First-principles data

formula & symmetry & functional & elastic modulus C33 [GPa] & elastic modulus C44 [GPa] & polycrystalline Poisson's ratio ν (Hill average) & polycrystalline longitudinal elastic wave velocity v_l [km/s] & transverse elastic wave velocity in the polycrystal [km/s] & θ_D^el [K] \\
\hline
trigonal Ag2LaSrAs2 & P-3m1 & HSE & 71.80 & 31.26 & 0.270 & 3.997 & 2.242 & 255.7 \\